With hybrid DFT (HSE06), we obtain for orthorhombic V3CoO8 (Iba2) a calculated band gap of 2.98 eV. With DFT (r2SCAN), we obtain for Y2MgAg (P4/mmm) a ΔEf of -0.20 eV atom⁻¹. Calculations on orthorhombic AlRb3Sb2 (Ibam) with r²SCAN+rVV10 yield an aluminum electric field gradient (Vzz) of 0.157 ×10²¹ V/m², an EFG asymmetry (Al) of 0.00, a size of the Al NMR quadrupolar coupling CQ of 0.557 MHz, a highest-frequency Al NQR line of 0.167 MHz, an antimony electric field gradient (Vzz) of -17.9 ×10²¹ V/m² and an EFG asymmetry (Sb) of 0.27. Calculations on cubic CoFeZrSc (F-43m) with DFT (r2SCAN) yield a nearest-neighbour bond length d(Sc–Co) of 2.74 angstrom, a nearest-neighbour bond length d(Sc–Fe) of 2.74 angstrom and a nearest-neighbour bond length d(Zr–Fe) of 2.74 angstrom.